Simulation summary

Cu<sub>5</sub>Mn in Cmmm was studied in DFT-PBEsol, where its polycrystalline longitudinal elastic wave velocity v<sub>l</sub> equals 5.173 km/s, its isotropic aggregate V<sub>S</sub> equals 2.611 km/s and its Debye temperature Θ<sub>D</sub> from the average sound velocity equals 384.1 K. Within DFT-r2SCAN, As<sub>4</sub>BeMgSi<sub>2</sub> in I-4 is found to have a polycrystalline longitudinal elastic wave velocity v<sub>l</sub> of 5.890 km/s, an isotropic aggregate V<sub>S</sub> of 3.385 km/s and a Debye temperature Θ<sub>D</sub> from the average sound velocity of 404.6 K. AgAu<sub>4</sub>Cu<sub>3</sub>Sc<sub>4</sub> in I4mm was studied in DFT-PBEsol, where its polycrystalline longitudinal elastic wave velocity v<sub>l</sub> equals 4.262 km/s, its isotropic aggregate V<sub>S</sub> equals 2.150 km/s and its Debye temperature Θ<sub>D</sub> from the average sound velocity equals 280.9 K. As<sub>2</sub>BeGe<sub>2</sub>MgP<sub>2</sub> in C2 was studied in DFT-PBEsol, where its polycrystalline longitudinal elastic wave velocity v<sub>l</sub> equals 5.589 km/s, its isotropic aggregate V<sub>S</sub> equals 3.130 km/s and its Debye temperature Θ<sub>D</sub> from the average sound velocity equals 377.6 K. Within DFT-HSE06, GaIn<sub>2</sub>P<sub>3</sub>Y<sub>6</sub> in C2/m is found to have a polycrystalline longitudinal elastic wave velocity v<sub>l</sub> of 4.821 km/s, an isotropic aggregate V<sub>S</sub> of 2.778 km/s and a Debye temperature Θ<sub>D</sub> from the average sound velocity of 311.2 K. AgNi in R-3m was studied in DFT-PBEsol, where its polycrystalline longitudinal elastic wave velocity v<sub>l</sub> equals 4.681 km/s, its isotropic aggregate V<sub>S</sub> equals 2.237 km/s and its Debye temperature Θ<sub>D</sub> from the average sound velocity equals 313.4 K. Within PET-OMat-S+D3(BJ) (machine-learned potential), BaCsH<sub>6</sub>Ir in F-43m is found to have a polycrystalline longitudinal elastic wave velocity v<sub>l</sub> of 2.831 km/s, an isotropic aggregate V<sub>S</sub> of 1.389 km/s and a Debye temperature Θ<sub>D</sub> from the average sound velocity of 184.5 K. Within PET-OMat-S (machine-learned potential), BiMn<sub>4</sub>Pt<sub>4</sub>Sb<sub>3</sub> in P-43m is found to have a polycrystalline longitudinal elastic wave velocity v<sub>l</sub> of 3.755 km/s, an isotropic aggregate V<sub>S</sub> of 1.838 km/s and a Debye temperature Θ<sub>D</sub> from the average sound velocity of 224.6 K. SnTi<sub>3</sub> in Pm-3n was studied in PET-OMAD-S (machine-learned potential), where its polycrystalline longitudinal elastic wave velocity v<sub>l</sub> equals 4.934 km/s, its isotropic aggregate V<sub>S</sub> equals 2.277 km/s and its Debye temperature Θ<sub>D</sub> from the average sound velocity equals 295.4 K. FeNbTi in Imma was studied in DFT-PBEsol, where its polycrystalline longitudinal elastic wave velocity v<sub>l</sub> equals 6.120 km/s, its isotropic aggregate V<sub>S</sub> equals 3.059 km/s and its Debye temperature Θ<sub>D</sub> from the average sound velocity equals 419.3 K. Within DFT-PBEsol, HfMg<sub>3</sub>Zr<sub>5</sub> in Cm is found to have a polycrystalline longitudinal elastic wave velocity v<sub>l</sub> of 4.649 km/s, an isotropic aggregate V<sub>S</sub> of 2.619 km/s and a Debye temperature Θ<sub>D</sub> from the average sound velocity of 307.0 K. Experiment gives Mo3Si (Pm-3n) a Debye temperature of 450 K. Cr3Si-type Mo<sub>3</sub>Si was studied in PET-OMAD-S (machine-learned potential), where its polycrystalline longitudinal elastic wave velocity v<sub>l</sub> equals 6.860 km/s, its isotropic aggregate V<sub>S</sub> equals 3.868 km/s and its Debye temperature Θ<sub>D</sub> from the average sound velocity equals 527.2 K. Within PET-MAD-S 1.6 (machine-learned potential), AsGa<sub>3</sub>In<sub>3</sub>P<sub>3</sub>Sb<sub>2</sub> in Cm is found to have a polycrystalline longitudinal elastic wave velocity v<sub>l</sub> of 4.430 km/s, an isotropic aggregate V<sub>S</sub> of 2.486 km/s and a Debye temperature Θ<sub>D</sub> from the average sound velocity of 278.0 K. La5Ga in Cmmm was studied in DFT-PBEsol (remark: doubtful: it relaxed to a cell whose proportions differ from the given one's by over 8%), where its polycrystalline longitudinal elastic wave velocity v<sub>l</sub> equals 2.672 km/s, its isotropic aggregate V<sub>S</sub> equals 1.543 km/s and its Debye temperature Θ<sub>D</sub> from the average sound velocity equals 164.5 K. Mg2CdZnSe3S in Amm2 was studied in DFT-PBEsol, where its polycrystalline longitudinal elastic wave velocity v<sub>l</sub> equals 4.343 km/s, its isotropic aggregate V<sub>S</sub> equals 2.073 km/s and its Debye temperature Θ<sub>D</sub> from the average sound velocity equals 238.2 K. AlO<sub>6</sub>Pb<sub>2</sub>Ta in Fm-3m was studied in SevenNet-0 (machine-learned potential), where its polycrystalline longitudinal elastic wave velocity v<sub>l</sub> equals 5.432 km/s, its isotropic aggregate V<sub>S</sub> equals 2.909 km/s and its Debye temperature Θ<sub>D</sub> from the average sound velocity equals 417.7 K. Within DFT-PBEsol, Cu<sub>3</sub>Nb<sub>2</sub>Ni<sub>3</sub>Ru<sub>3</sub>Ta in P-1 is found to have a polycrystalline longitudinal elastic wave velocity v<sub>l</sub> of 5.887 km/s, an isotropic aggregate V<sub>S</sub> of 3.117 km/s and a Debye temperature Θ<sub>D</sub> from the average sound velocity of 441.0 K. Within DFT-PBEsol, Ca3In2Al in Cmmm is found to have a polycrystalline longitudinal elastic wave velocity v<sub>l</sub> of 4.180 km/s, an isotropic aggregate V<sub>S</sub> of 2.375 km/s and a Debye temperature Θ<sub>D</sub> from the average sound velocity of 263.8 K. Al<sub>2</sub>AsInPSb in C2 was studied in N12, where its polycrystalline longitudinal elastic wave velocity v<sub>l</sub> equals 5.051 km/s, its isotropic aggregate V<sub>S</sub> equals 2.807 km/s and its Debye temperature Θ<sub>D</sub> from the average sound velocity equals 318.4 K. Ba<sub>2</sub>CdO<sub>6</sub>Se in Fm-3m was studied in MACE-MPA-0+D3(BJ) (machine-learned potential), where its polycrystalline longitudinal elastic wave velocity v<sub>l</sub> equals 5.157 km/s, its isotropic aggregate V<sub>S</sub> equals 2.883 km/s and its Debye temperature Θ<sub>D</sub> from the average sound velocity equals 396.9 K. KO<sub>4</sub>Sr<sub>2</sub>Tl<sub>3</sub> in Cm was studied in rVV10, where its polycrystalline longitudinal elastic wave velocity v<sub>l</sub> equals 2.915 km/s, its isotropic aggregate V<sub>S</sub> equals 1.554 km/s and its Debye temperature Θ<sub>D</sub> from the average sound velocity equals 186.3 K. Within DFT-PBEsol, Au<sub>3</sub>C<sub>6</sub>KNa<sub>2</sub> in C2/m is found to have a polycrystalline longitudinal elastic wave velocity v<sub>l</sub> of 3.778 km/s, an isotropic aggregate V<sub>S</sub> of 2.051 km/s and a Debye temperature Θ<sub>D</sub> from the average sound velocity of 251.6 K. FNSiSnSr<sub>6</sub> in F-43m was studied in DFT-PBEsol, where its polycrystalline longitudinal elastic wave velocity v<sub>l</sub> equals 4.462 km/s, its isotropic aggregate V<sub>S</sub> equals 2.776 km/s and its Debye temperature Θ<sub>D</sub> from the average sound velocity equals 305.0 K. AlCuW in Imma was studied in DFT-PBEsol, where its polycrystalline longitudinal elastic wave velocity v<sub>l</sub> equals 5.863 km/s, its isotropic aggregate V<sub>S</sub> equals 3.395 km/s and its Debye temperature Θ<sub>D</sub> from the average sound velocity equals 474.4 K.